Computed values

Pt-Pd-Au compound PtPd6Au2 (C2/m), (100) slab, d_slab = 4.2 Å by GGA-PBEsol -> surface energy per unit area 1.83 J m⁻²
molybdenum tungsten indium oxide (MoWIn2O8) (P-1) by SevenNet-0 (machine-learned potential) -> Voigt–Reuss–Hill shear modulus 60.18 GPa, E_Hill 160.6 GPa, Γ-point frequency of the computational cell's topmost phonon branch 807.5 1/cm, ΔE_mix vs. P21/c WInO4 and P21/c MoInO4 -25.93 meV/atom, ν_VRH 0.334, isotropic aggregate VP 5.902 km s⁻¹
BaSr3Mg2S4Br4 (Amm2) by HSE (remark: doubtful: the cell and its end members may not have kept one structure) -> ΔE_mix vs. I4/mmm Ba2MgS2Br2 and I4/mmm Sr2MgS2Br2 1.948 meV/atom
Zn2Si2PSb2As (C2) by HSE -> mh* (harmonic average over directions) 0.192 m_e, ΔE_mix vs. C2 Zn2Si2PAs3 and C2 Zn2Si2PSb3 31.83 meV/atom
Pb5SnS2Te4 (Pm) by r²SCAN -> unit cell dimension a 7.717 Å, unit-cell edge length b 4.477 Å, unit-cell edge length c 11.10 Å
Nb3In (Pm-3n), Pb substituting for In, 1 in 8 by DFT-LDA -> average DOS within approximately ±0.4 eV of the Fermi level 1.270 states/eV per atom
KIrS2 (R3m), (11-20) surface, 9.2 Å film by r²SCAN -> calculated energy band gap 0.51 eV
Pt-Pd-Zn compound PtPdZn4, film, in (100) orientation,, slab thickness of about 8 Å, indexed in the ordered cell, Zn atoms nearest the surface replaced with Cd by rVV10 -> average DOS within approximately ±0.2 eV of the Fermi level 0.361 states/eV per atom
In3AlAsSb3 (Amm2), point defect Zn_Al, 1/4 substitution by r²SCAN -> substitution energy 0.70 eV
Au-Cu-In compound AuCu6In (P-6m2), point defect V_Cu^{×} (site 2 of 2), 24 atoms per supercell by r²SCAN -> mean outward displacement of first-shell atoms from the defect site -0.014 Å, max. displacement of host atoms 0.159 Å
Fe-Co compound Fe3Co2 (I4/mmm), (001) slab, d_slab = 7.0 Å by GGA-PBEsol -> average DOS within approximately ±0.2 eV of the Fermi level 1.313 states/eV per atom, spin polarization P close to the Fermi level -74.22 %, highest spin moment of any atom 2.895 μB
Nb-V-Mo compound NbV5Mo2 (I4/mmm) by rVV10 -> average DOS within approximately ±0.4 eV of the Fermi level 1.339 states/eV per atom